formula; symmetry; functional; remark; ΔH_mix relative to RuSe2 (Pa-3) and OsSe2 (Pa-3) [meV per atom]
OsRu3Se8; R-3; mBEEF; doubtful: it includes the strain energy of another functional's geometry; -1.028